Computed values

1. Q³ α-cristobalite SiO₂(101) surface (4.9 SiOH nm⁻²), band of the Si-O stretch of OH bonded to Si (mixed with the motion of the slab's own bonds; bend of OH bonded to Si; the higher in wavenumber of 2 such; 6 modes per cell) at the reacting site after the step Zr-O-H* + HfCl4 → Zr-O-HfCl3* + HCl (earlier: ZrCl4 binds at O-H and loses Cl as HCl, then H2O replaces the grafted group's Cl with OH, releasing HCl (three times)), 1.6 nm² surface cell: r2SCAN+rVV10 (remark: the product may have lower forms) mean length of the stretching bonds 1.619 Å, Cartesian force constant between the bond's two atoms (along the bond) 28.2 eV/Å², share of the named motion in the band 57 %
2. surface-fluorinated monoclinic HfO₂(1̄11) (F coverage: 18.3 atoms/nm²), ligand transfer F* + SiH4 → H* + SiH3F, which hands H to a top Hf atom (originally bonded to 5 F and 3 O), 1.31 nm² supercell: ωB97M-V//r2SCAN+rVV10 (remark: r2SCAN+rVV10 missed its lab check on barriers; the starting site has a lower form; the surface is metastable, as it has a lower form) activation barrier (from the adsorbed state) 1.14 eV, transition-state energy (relative to the separated reactants) 0.82 eV, reverse barrier (from the adsorbed products) 0.08 eV
3. alpha-Al₂O₃, La_Al-C_O pair, charge +1, spin 1/2, about C1 symmetry, nucleus: Al with 6 O at 1.83 to 2.03 Å, 2.53 Å from the atom with the most spin: PBEsol on HSE06 geometries (remark: this charge is never the stable one; the isotropic part lacks core polarization) isotropic ²⁷Al hyperfine coupling a 21.1 MHz, axial ²⁷Al hyperfine coupling b (A∥ = a + 2b) 1.53 MHz